First-principles data

HSE06 hybrid DFT run on bilayer of a-Al2O3 on top of a-InGaZnO4, added F atom (bonded to 2 Al at 1.83 to 1.98 Å with an angle of 134°; 0.1 Å into the amorphous Al2O3 from the interface) at an O vacancy with added 2 F (charge 0; 0.5 Å into the amorphous Al2O3 from the interface) in a stack (remark: one small model of the interface; includes a wider rearrangement of the stack; atoms move off their sites) finished: intrinsic-atomic-orbital (IAO) charge of F (ground state) = -0.52 e
HSE06 hybrid DFT run on SiO2/strained-Si0.75Ge0.25(001) (in-plane lattice constant of Si), added F atom (bonded to 2 Si at 1.67 to 2.02 Å with an angle of 134°; 1.9 Å into the amorphous SiO2 from the interface) at an O vacancy with added F (charge +1; 1.8 Å into the amorphous SiO2 from the interface) in a stack (remark: one small model of the interface; the alloy is an ordered stand-in) finished: intrinsic-atomic-orbital (IAO) charge of F (ground state) = -0.48 e
HSE06 hybrid DFT run on bilayer of a-Al2O3 on top of a-In3GaZn2O8, added F atom (bonded to 1 Zn at 2.07 Å and 1 In at 2.15 Å with an angle of 86°; 4.2 Å into the amorphous In3GaZn2O8 from the interface) at an O vacancy with added 2 F (charge 0; 6.6 Å into the amorphous In3GaZn2O8 from the interface) in a stack (remark: one small model of the interface; includes a wider rearrangement of the stack) finished: intrinsic-atomic-orbital (IAO) charge of F (ground state) = -0.63 e
HSE06 hybrid DFT run on bilayer of a-HfO2 on top of a-InGaZn4O7, added F atom (bonded to 1 Ga at 1.91 Å and 1 Hf at 2.12 Å with an angle of 145°; 0.3 Å into the amorphous InGaZn4O7 from the interface) at an O vacancy with added F (charge +1; 0.3 Å into the amorphous InGaZn4O7 from the interface) in a stack (remark: one small model of the interface) finished: intrinsic-atomic-orbital (IAO) charge of F (ground state) = -0.51 e
HSE06 hybrid DFT run on bilayer of a-HfO2 on top of a-In2O3, added F atom (bonded to 2 In at 2.09 to 2.15 Å with an angle of 109°; 1.5 Å into the amorphous In2O3 from the interface) at an O vacancy with added 2 F (charge 0; 0.8 Å into the amorphous In2O3 from the interface) in a stack (remark: one small model of the interface) finished: intrinsic-atomic-orbital (IAO) charge of F (ground state) = -0.52 e
HSE06 hybrid DFT run on amorphous SiO2 on amorphous InGaZnO4, added F atom (bonded to 2 In at 2.10 to 2.17 Å with an angle of 175°; 1.3 Å into the amorphous InGaZnO4 from the interface) at an O vacancy with added 2 F (charge 0; 1.3 Å into the amorphous InGaZnO4 from the interface) in a stack (remark: one small model of the interface) finished: intrinsic-atomic-orbital (IAO) charge of F (ground state) = -0.53 e
HSE06 on HSE06+D3(BJ) geometries run on a-Al2O3-coated MoS2 monolayer, added F atom (bonded to 1 Al at 1.66 Å; 0.8 Å into the amorphous Al2O3 from the interface) at an O dangling bond (backed by one Al) with F in place of the O (charge 0; 0.8 Å into the amorphous Al2O3 from the interface) in a stack (remark: one small model of the interface) finished: intrinsic-atomic-orbital (IAO) charge of F (ground state) = -0.60 e
HSE06 hybrid DFT run on bilayer of a-Al2O3 on top of a-SiO2, added F atom (bonded to 2 Al at 1.74 to 1.80 Å with an angle of 105°; 1.1 Å into the amorphous Al2O3 from the interface) at an O vacancy with added F (charge -1; 1.1 Å into the amorphous Al2O3 from the interface) in a stack (remark: one small model of the interface; atoms move off their sites) finished: intrinsic-atomic-orbital (IAO) charge of F (ground state) = -0.50 e